Calculated properties

| Crystal | Space group | Case | Functional | Remark | Result |
|---|---|---|---|---|---|
| gas-phase DEA pathway from GeH₂(OH)₂ to the fragment anion OH⁻ and its neutral counterpart GeH₂(OH) | - | - | B2GP-PLYP-D3(BJ)//ωB97X-D3(BJ) | not checked against measurements | minimum energy thermochemically required for the reaction at 0 K 2.73 eV |
| GaP | - | hydrogen-for-phosphorus substitution (H_P) | hybrid DFT (HSE06) | a charge may not be stable | acceptor ionization energy (0/−1) 1.58 eV; trap depth Ec − Et (0/−1) 0.68 eV; trap level Et − Ev (−1/−2) 1.74 eV; trap depth Ec − Et (−1/−2) 0.52 eV |
| cyclo[CH2CH2CH2CHCH] adsorbed on Sc/Si-terminated ScSi(010) (axes c < a < b) | - | - | rev-vdW-DF2 | the program warned about an electronic state | ΔE_ZPE,ads -0.07 eV; total net Bader charge summed over the adsorbate atoms -0.96 e; ΔΦ (after minus before adsorption) at one adsorbate per 1.16 nm² 0.27 eV; wavenumber of the stiffest harmonic adsorbate mode 2980 1/cm |
| amorphous SiO₂ surface with an OH density of 4.1 nm⁻² | - | reaction [C11H19O2]* + HfCp(NMe2)3 → NMe2* + [C11H19O2]Hf(C5H5)(NMe2)2* (HfCp(NMe2)3 = (cyclopentadienyl)tris(dimethylamido)hafnium) at a full inhibitor layer of 2,2,6,6-tetramethyl-3,5-heptanedione (enol) (bound by Hthd + OH* → C11H19O2* + H2O; 1.4 per nm²), less one molecule per cell,, cell footprint 1.45 nm² | r2SCAN+rVV10 | an unconfirmed saddle; one patch of a glass that a learned potential made; the slab has a lower form | reacting Hf-O distance at the transition state 2.42 Å; reacting N-Si distance at the transition state 1.92 Å; reacting Hf-N distance at the transition state 2.46 Å; reacting O-Si distance at the transition state 2.21 Å |
| bare tungsten(110) | - | reaction MoCl5 → MoCl4* + Cl* at a full inhibitor layer of aniline (bound by aniline → C6H6N* + ½ H2; 2.0 per nm²), surface cell area 1.48 nm², p = 10 Pa | transition-state theory on rev-vdW-DF2//r2SCAN+rVV10 | not checked against measurements; an unconfirmed saddle; its electronic state is in doubt; other bonds change too; with estimated vibrations | log10 kr (reverse reaction, kr in s⁻¹) at 400 °C 10.5; log10 of the reactive sticking coefficient at 400 °C 0.0 |
| gaseous WOI | - | name: iodooxotungsten | ωB97M-V//ωB97X-D3(BJ) | not checked against measurements | vertical IP 8.66 eV; IP_ad 8.24 eV |
| Mo3Al | Pm-3n | free-standing 0.79 nm diameter [100] nanowire, 16 atoms per repeat, as Al4Mo12 | DFT (r2SCAN) | magnetic here, unlike the bulk, perhaps spuriously | mean change in bond length after relaxation, relative to the as-cut structure -2.9 %; maximum internuclear distance across the wire 6.4 Å |
| N2O adsorbed on bare Ru(0001) | - | coverage 0.99 per nm², intact | r2SCAN+rVV10 | at best metastable, as a reacted form is lower in r2SCAN+rVV10 | q_ads (Bader, net) -1.22 e; ΔΦ_ads 0.34 eV |
| β-Si₃N₄(0001) with mixed NH₂ (6.0 per nm²) and NH (6.0 per nm²) termination | - | reaction N-H* + N-Si(SiCl3)Cl2* → (N)2Si(SiCl3)Cl* + HCl (later ligand exchange; following N-H* + Si2Cl6 → N-Si(SiCl3)Cl2* + HCl; the grafted Si is bonded to one NH of the surface; SiCl3 = trichlorosilyl), cell cross-section 1.50 nm² parallel to the surface | ωB97M-V//r2SCAN+rVV10 | r2SCAN+rVV10 missed its lab check on barriers; may be largely strain; the saddle may be that of another motion | E_act 1.52 eV |
| 3C-SiC crystal (F-43m) with 1.8×10²¹ aluminum atoms per cubic centimeter incorporated on 3.7% of its carbon sites | - | periodic neutral impurities, r2SCAN lattice of the undoped host, spin-orbit coupling neglected | LAK on r2SCAN geometries | not checked against measurements; the valence band edge is ill-defined | calculated mean energy of the second-lowest minority-spin impurity band in the gap (above the valence band edge) 1.62 eV; calculated bottom of the second-lowest minority-spin impurity band in the gap (above the valence band edge) 1.31 eV; calculated top of the second-lowest minority-spin impurity band in the gap (above the valence band edge) 1.94 eV; filling of the second-lowest minority-spin impurity band in the gap 53 %; share on Al of the second-lowest minority-spin impurity band in the gap 21 %; projected weight on the aluminum dopant's neighbours of the second-lowest minority-spin impurity band in the band gap 31 % |
| rutile TiO2 with 1 Zr for Ti in 8 formula units | - | (101) film clamped to the lattice of SnO2, space group P1 | DD-PBE0 on r2SCAN+rVV10 geometries | not checked against measurements; for one orientation of the dopants | calculated bandgap 3.46 eV |
| Cu(111)-supported Mn4 cluster | - | no chemical reaction with the support | RPBE | the same calculation in r2SCAN+rVV10 missed its lab check | energy of the heaped or upright form less the flat-lying form 0.67 eV |
| a free-standing (010) film of 6 cation layers cut from polar orthorhombic (Pca21) HfO2 | - | polar axis c, with 3 H2O taken up on each face per 26 Å² cell | r2SCAN+rVV10 | not checked against measurements; some molecules are loosely bound and turn easily; sensitive to the arrangement of H | mean cation–anion bond length in cation layer 1 (numbered from the higher-vacuum-level side) 2.125 Å; mean cation–anion bond length in cation layer 2 (numbered from the higher-vacuum-level side) 2.131 Å; mean cation–anion bond length in cation layer 3 (numbered from the higher-vacuum-level side) 2.132 Å; mean cation–anion bond length in cation layer 4 (numbered from the higher-vacuum-level side) 2.133 Å; mean cation–anion bond length in cation layer 5 (numbered from the higher-vacuum-level side) 2.131 Å; mean cation–anion bond length in cation layer 6 (numbered from the higher-vacuum-level side) 2.125 Å |
| the reaction RuO(OH)* + H* → RuO* + H2O* on Al-terminated RuAl(100) | - | - | harmonic transition-state theory on r2SCAN+rVV10//rev-vdW-DF2 | the same calculation in rev-vdW-DF2 missed its lab check on barriers; a lower path, on which other bonds change too, may exist; a lower minimum than the products' lies just after the saddle; only an estimate, as no saddle converged | log10 of the reverse reaction rate per site in s⁻¹ at unit coverages and 300 °C 12.1 |
| diamond cubic Si | Fd-3m | Pt on Si's site next to interstitial H, charge 0, spin 1/2, about Cs symmetry, nucleus: Si with 4 Si at 2.33 to 2.36 Å, 3.91 Å from the atom with the most spin, mean of 2 alike | hybrid DFT (HSE06) | - | atomic spin population (Voronoi partitioning) 0.037 electrons; s contribution to the site's PAW-sphere spin magnetisation 0.002 electrons; integrated p spin density inside the atomic PAW sphere 0.010 electrons; d-orbital spin population in the atom's PAW sphere 0.003 electrons |
| N on O's site in amorphous In-Zn oxide (In:Zn = 1:2) | - | at an O site originally bonded to Zn at 1.96 Å, In at 2.22 Å, In at 2.23 Å, In at 2.26 Å | HISS | a learned potential made the glass; not checked against measurements, and a related check on crystals missed; a single hole may be bound too weakly; one site in one model | donor ionization energy (+1/0) 1.44 eV; trap depth Ec − Et (0/−1) 1.19 eV; trap level Et − Ev (+1/0) 1.46 eV; acceptor ionization energy (0/−1) 1.71 eV |